Computed values

optB88-vdW//rev-vdW-DF2 run on SiH₄* dissociation to SiH₃* + H* on the (111) face of Si-terminated CoSi₂ carrying 6.3 CH₂CHCH₂ per nm², 1.12 nm² of surface per periodic cell (remark: the same calculation in rev-vdW-DF2 missed its lab check on clean surfaces' barriers; the surface itself rearranges; the layer rearranges into a higher form than its reference, and a lower one may exist; the barrier may be too high, as the path starts above the reactants' lowest state; the search may have missed a lower arrangement of the layer; the barrier may be too low, as DFT didn't follow the whole path) finished: reverse reaction barrier with respect to separately adsorbed products = 1.89 eV
r2SCAN+rVV10 run on 6-atom Ti cluster on the Pt(111) surface, lowest-energy non-flat-lying structure (remark: the heaped form may be barely stable, or a saddle) finished: smallest Ti-Ti separation within the cluster = 2.45 angstrom, d_min to surface Pt = 2.31 angstrom, overall charge state of the cluster from Bader charge analysis = 5.04 e, μ_spin(cluster), Hirshfeld = 2.9 μ_B, energy to detach the cluster from the support with its shape held frozen (positive if bound) = 22.09 eV
r2SCAN meta-GGA run on 2H-tungsten disulfide, vacancy-H pair (v_{W}–Hᵢ), 2H polytype, at the measured lattice, charge -2, Cs symmetry, local vibrational mode: the 3rd highest of 3, a bend or wag of H across its bond to S finished: harmonic vibrational wavenumber = 689 cm^-1, wavenumber ν̃ in the harmonic approximation for ²H on the defect's H site = 501 cm^-1, ω_harm (³²S → ³⁴S, one atom 1.35 Å from the defect H) = 688 cm^-1
LDA on r2SCAN+rVV10 geometries run on short-circuited CoAl/KNbO₃/CoAl (001) heterostructure with Co-terminated CoAl and with KNbO₃ in the tetragonal P4mm phase, 16 cation planes thick, ending in NbO2 below and KO above, CsCl-type CoAl strained to fit the film, abrupt single-domain model, polarized toward the top interface, reached by spontaneous reversal from the opposite polarity (remark: the same calculation in HSE06 missed its lab check; sensitive to the k-mesh; carriers spilled into the film in r2SCAN+rVV10, so barriers and fields reflect a pinned band edge, not the interface) finished: electron Schottky barrier height with polarization pointing away from the interface = 0.23 eV, φBn at the interface where P points from the film into the electrode = -0.23 eV, p-type Schottky barrier with polarisation pointing away from the interface = 1.29 eV, p-type SBH (polarization into the interface) = 1.75 eV
HSE06 hybrid DFT run on α-quartz silica [P3₂21, no. 154], substitutional Ag on the Si site (Ag_{Si}), charge +1, spin 1, about C1 symmetry, nucleus: O with 2 Si at 1.60 to 1.62 Å, 5.35 Å from the atom with the most spin (remark: a lower, rearranged state exists; may be spin-contaminated) finished: isotropic hyperfine interaction with the oxygen-17 nucleus = -0.85 MHz, electron–nuclear dipolar coupling constant T for ¹⁷O (A∥ = A_iso + 2T) = -5.41 MHz, ¹⁷O quadrupole coupling constant = -5.13 MHz, EFG asymmetry (Vxx − Vyy)/Vzz = 0.53, site spin magnetisation (Voronoi-cell integration) = 0.057 electrons, spin-up minus spin-down s occupation in the atom's PAW sphere = 0.001 electrons
RPBE run on Ru [P63/mmc], ordered alloy with Cd on 1 of 16 Ru sites, neutral Ru15Cd cell of symmetry P-6m2, in tension along [0001], other stresses relaxed finished: σ_true (tension, ε = 15%) = 26.8 GPa, σ_true (tension, ε = 17.5%) = 26.3 GPa
optB86b-vdW on r2SCAN geometries run on AlMo₃ [Pm3̄n, no. 223], substitutional Ag on the Mo site (Ag_{Mo}), chemical potentials bounded by the elemental phases or spontaneous vacancy formation, competing compounds not considered (remark: not checked against measurements) finished: heat of solution of bulk silver at the Mo-rich limit = 2.37 eV, heat of solution of bulk silver at the Al-rich limit = 2.06 eV
HISS run on C on Si's site with added H near the interface of nitrided SiO2 on the polar faces of 4H-SiC, 3.2 Å deep on the 4H-SiC side of interface 1, nitrided SiO₂/Si-face 4H-SiC(0001) (remark: one site in one model; not checked against measurements) finished: H binding energy at fixed charge state q = -1 (free-atom reference, positive = bound) = 3.55 eV, energy cost of removing the bound H as a free atom with EF at the conduction band edge of 4H-SiC = 3.55 eV
G0W0@ωB97X-D3(BJ)//ωB97X-D3(BJ) run on gaseous RuCpCl, name: chloro(cyclopentadienyl)ruthenium (remark: not checked against measurements) finished: ionization energy of occupied level 7, counted from the highest, degenerate levels grouped = 13.9 eV, ionization energy of occupied level 8, counted from the highest, degenerate levels grouped = 14.1 eV, ionization energy of occupied level 9, counted from the highest, degenerate levels grouped = 15.0 eV, ionization energy of occupied level 10, counted from the highest, degenerate levels grouped = 18.6 eV, ionization energy of occupied level 11, counted from the highest, degenerate levels grouped = 19.0 eV, ionization energy of occupied level 12, counted from the highest, degenerate levels grouped = 23.3 eV
DFT (PBEsol) run on clean Ir(111), band of the O-H stretch of weakly hydrogen-bonded OH bonded to two Ir (one mode per cell) at the reacting site after the step H2O → OH* + H* (H2O dissociates at a bond to H), cell covering 1.0 square nanometres (remark: the product may have lower forms) finished: mean bond length ⟨r⟩ of the stretching bonds = 0.988 angstrom
LAK on r2SCAN geometries run on In-Ga-Zn oxide (amorphous, 5:1:6 metal atomic ratio), O atom (bonded to 4 Zn; 3.80 Å from the defect) at an O vacancy (charge +2; the missing O was bonded to 1 In, 1 Ga and 2 Zn; nearest metals Zn at 1.9 Å, Zn at 2.2 Å, Ga at 2.4 Å, In at 2.6 Å and Zn at 3.1 Å) (remark: such values missed their lab check; a learned potential made the glass) finished: nuclear quadrupole coupling constant C_Q of ¹⁷O = 1.55 MHz
r2SCAN meta-GGA run on polar orthorhombic (Pca21) HfO2 with Y on 6.25% of the cation sites and W on 3.12% of the cation sites, stress-free, one quasi-random Hf29Y2WO64 cell, single domain, axis 1 the long one and 3 along the polarization as counted from fluorite (remark: not checked against measurements) finished: C11 = 356 GPa, C22 = 398 GPa, C33 = 394 GPa, C23 = 128 GPa, C13 = 104 GPa, C12 = 135 GPa
r2SCAN+rVV10 run on hydroxylated monoclinic HfO2(-111), with 2.3 terminal OH and 2.3 bridging OH per nm², band of the wag of H bonded to Hf and Si (mixed with the bend of OH bonded to two Hf; the lower in wavenumber of 2 such; one mode per cell) at the reacting site after the step O-H* + SiH3(NSi2H6) → O-SiH3* + disilazane, 1.3 nm² cell (remark: such values missed their lab check in r2SCAN+rVV10; the product may have lower forms) finished: ω_harm = 862 cm^-1, harmonic wavenumber after deuteration (H → D) = 629 cm^-1
HSE06 hybrid DFT run on sphalerite zinc selenide, Ar interstitial defect (Arᵢ) (remark: the carriers may be the host's own; a lower state may be missing; this method missed its lab check) finished: highest stable charge state = 2 e, lower limit of the stable charge states = 0.00 e
HSE06 on r2SCAN geometries run on non-crystalline In-Ga oxide of metal composition In:Ga = 1:2, O atom (bonded to 2 In and 1 Ga; 3.95 Å from the defect) at interstitial H (charge +1; as a hydroxyl; nearest metals Ga at 2.5 Å, Ga at 2.7 Å, Ga at 2.7 Å, In at 2.7 Å and Ga at 3.3 Å) (remark: such values missed their lab check; a learned potential made the glass) finished: nuclear quadrupole coupling constant C_Q of ¹⁷O = 5.71 MHz
HSE06-D3(BJ)//r2SCAN+rVV10 run on Si0.5Ge0.5(100)-(2×1), with one H on each dimer atom, etch step (*Ge)(*Si)(*SiH)GeF + HF(g) → (*Ge)(*SiH)GeF2 + *SiH (HF breaking the Ge-Si back bond), at the Ge that starts bonded to F at 1.77, Si at 2.40, Si at 2.46 and Ge at 2.44 Å, whose 2.40 Å bond breaks, 1.22 nm² cell (remark: r2SCAN+rVV10 missed its lab check on barriers; one random arrangement of the alloy) finished: E(TS) − E(adsorbed reactants) = 2.00 eV, ΔETS vs. isolated reactants = 1.51 eV, backward barrier = 1.44 eV
r2SCAN meta-GGA run on 4H-silicon carbide [P6₃mc, no. 186], As-P pair (As_{Si}–P_{Si}), 4H polytype, charge 0, on the Si site with 4 C at 1.88 to 1.89 Å and the Si site with 4 C at 1.89 to 1.90 Å, atom: As with 4 C at 1.97 to 2.48 Å, part of the defect finished: ground-state Bader charge of As = 0.88 e
HISS run on substitutional N_Si near the interface of HfO₂ with an Si(001) substrate, 1.8 Å below the upper HfO₂/Si(001) interface (interface 1), in the Si (remark: one site in one model; shallow levels aren't counted; includes a wider rearrangement of the stack) finished: defect charge stable across the Si bandgap = -1 e
RPBE//r2SCAN+rVV10 run on initially bare Ta(110), after adsorbing 19.6 O per nm², reaction H2O(g) → O(surface) + H2(g), 0.92 nm² cell (remark: r2SCAN+rVV10 missed its lab check; a rebuilt layer, which a real surface needn't reach) finished: mean energy change of the reaction on going from zero to this coverage = -1.64 eV
PBEsol on HSE06 geometries run on wurtzite GaN [P63mc], Ir on Ga's site, charge 0, spin 1, about Cs symmetry, nucleus: Ga with 4 N at 1.94 to 1.97 Å, 3.26 Å from the atom with the most spin (remark: the isotropic part lacks core polarization) finished: isotropic hyperfine parameter a(⁶⁹Ga) = 22.4 MHz, Ga-69 dipolar hyperfine constant A_dip (A∥ = A_iso + 2A_dip) = 1.16 MHz
r2SCAN meta-GGA run on Hg-doped GaSb (F-43m, 5.5×10²⁰ cm⁻³, 3.12% of Ga sites substituted), without spin-orbit coupling, r2SCAN+rVV10 cell size and shape kept as before doping, periodically spaced neutral dopants (remark: not checked against measurements) finished: undoped-host L-valley offset EL − Ec = 0.194 eV, change with doping in the height of the L valley above the conduction band edge = 0.000 eV, conduction valley offset ΔEΔ from the band edge at k/kX = 0.81 in the undoped crystal = 0.557 eV, change from undoped to doped in the band-edge-referenced energy of the conduction valley 0.81 of the way from the zone centre to X = 0.004 eV
ωB97X-D3(BJ) run on the gas-phase protolysis Pt(MeCp)(CH3)2Cl + HCl → Pt(MeCp)(CH3)Cl2 + CH4 finished: Pt–C interatomic distance for the bond that reacts in the first reactant = 2.05 angstrom, Mayer bond index for the Pt-C bond that reacts in the first reactant = 0.92, Pt Hirshfeld charge (first reactant) = 0.49 e, r(H-Cl) for the reacting bond of reactant 2 = 1.28 angstrom, H-Cl Mayer BO (reacting bond, reactant 2) = 0.99
transition-state theory on HSE06-D3(BJ)//r2SCAN+rVV10 run on H/Si(111) surface, H-covered everywhere but the reaction site, reaction Si3H8(g) → SiH(SiH3)2* + H* (dissociative adsorption) at two neighbouring top atoms (bare Si and bare Si), cell cross-section 1.15 nm² parallel to the surface (remark: r2SCAN+rVV10 missed its lab check on barriers; a lower path may exist) finished: log10 r (r in s⁻¹ per free site), from the gas phase at 1 Torr and 400 °C = 4.5, log10 r (r in s⁻¹ per free site), from the gas phase at 1 Torr and 600 °C = 3.8, log10 r (r in s⁻¹ per free site), from the gas phase at 1 Torr and 800 °C = 3.4, log10 r (r in s⁻¹ per free site), from the gas phase at 1 Torr and 1000 °C = 3.2, log10 k (s⁻¹) for barrier crossing from the adsorbed state, 400 °C = 11.8, log10 k (s⁻¹) for barrier crossing from the adsorbed state, 600 °C = 12.0
LAK run on Cl replacing O in the Mo(110)/m-HfO₂(010)/Mo(110) MIM stack, in monoclinic HfO₂, 9.9 Å from the outermost electrode layer at interface 1, site with 3 Hf nearest neighbours, areal density 9.4×10¹³ cm⁻² (remark: one site in one model; not checked against measurements) finished: defect formation energy at the electrode Fermi level, referenced to Cl₂ and O₂ molecules = 5.48 eV
PBEsol on rescaled r2SCAN geometries run on WC [P-6m2], Br migration by the interstitial mechanism, at rest Br takes a site of C and pushes that atom out (remark: not checked against measurements; the small cell strains the interstitial, raising its energy; the small cell strains the saddle, raising its energy; a lower path may have been missed) finished: diffusion barrier in the (001) plane without zero-point correction = 5.97 eV, diffusion barrier in the (001) plane with r2SCAN zero-point correction = 5.96 eV
r2SCAN with half a core hole run on In-Ga-Zn oxide (amorphous, 3:2:1 metal atomic ratio), O atom (neighbours Ga at 1.84 Å (which has 4 O), Ga at 1.88 Å (4 O), Zn at 2.00 Å (5 O)), sample 8, generated by quenching, no defect introduced, smeared by 1 eV, energy axis anchored to the peak position measured for ZnO (remark: not checked against measurements; a learned potential made the glass) finished: cross section at the 1st of 2 maxima in the O K-edge NEXAFS spectrum = 0.98 Mb, cross section at the 2nd of 2 maxima in the O K-edge NEXAFS = 1.23 Mb
HSE06 on r2SCAN geometries run on non-crystalline In-Ga oxide of metal composition In:Ga = 1:5, Ga atom (bonded to 4 O at 1.78 to 1.86 Å), quenched sample no. 3, free of defects (remark: such values missed their lab check; a learned potential made the glass) finished: gallium-71 quadrupolar coupling C_Q = -17.5 MHz
HSE06 hybrid DFT run on HfZrO4 [Pc], Sc on Hf's site next to Y on Zr's site, polar orthorhombic phase, Hf and Zr in alternate (001) planes, charge -1, spin 1/2, about C1 symmetry, nucleus: Zr with 7 O at 1.99 to 2.27 Å, 3.13 Å from the atom with the most spin (remark: this charge is never the stable one; the isotropic part is numerically unsure by about 3 MHz; the isotropic part lacks core polarization) finished: smallest-magnitude principal value of the ⁹¹Zr hyperfine tensor = 2.00 MHz, ⁹¹Zr hyperfine interaction tensor eigenvalue of second-largest magnitude = 2.47 MHz, largest-magnitude principal value of the ⁹¹Zr hyperfine tensor = 2.56 MHz
r2SCAN on HSE06 geometries run on m-zirconia, substitutional Ir on the Zr site (Ir_{Zr}), charge +2, spin 3/2, about C1 symmetry, nucleus: Zr with 7 O at 2.04 to 2.25 Å, 3.23 Å from the atom with the most spin (remark: not checked against measurements) finished: CQ(⁹¹Zr) = 21.4 MHz
transition-state theory on r2SCAN+rVV10 run on GeS₂ with an amorphous structure, one H2O molecule, bottleneck of one cell, d(center–nearest atom) = 2.97 Å in the unperturbed host, guest–host d_min = 2.76 Å for H···S (remark: not checked against measurements; a learned potential made the glass; may hold only below about 10^3 Pa; what the saddle joins is unconfirmed; the top is approximate, as no saddle converged; uncertain by an order of magnitude or more; a real film may be far more permeable) finished: decimal logarithm of the permeability P (mol m⁻¹ s⁻¹ Pa⁻¹) of that simulation cell in the dilute-gas limit at 25 °C = -11.6
LC-ωPBE-D3(BJ)/SMD//B3LYP-D4 with no outer waters run on aqueous conversion of [Cu(C6H6NO6)(H2O)2]⁻ (octahedral, doublet, ligand bound by 1 amine N and 3 carboxyl O) to [Cu(C6H6NO6)(H2O)2]⁻ (square pyramidal, doublet, ligand bound by 1 amine N and 2 carboxyl O), ligand, in any protonation state: nitrilotriacetate (remark: not checked against measurements) finished: ΔG°(25 °C) = 15.0 kJ/mol
r2SCAN+rVV10//rev-vdW-DF2 run on reaction MoCp(CO)2(NO)* → MoCp(CO)2* + NO* on Mo(110) precovered with 9.1 NH per nm², 1.75 nm² of surface per periodic cell (remark: the same calculation in rev-vdW-DF2 missed its lab check on clean surfaces' barriers; the layer has a lower arrangement that the search missed; the layer rearranges into a higher form than its reference, and a lower one may exist) finished: barrier height from the adsorbed reactant to the transition state = 1.05 eV, Ea,app (from the gas-phase reactant) = -4.87 eV, ΔEa,app (covered − clean), with gas-phase reference states = 1.39 eV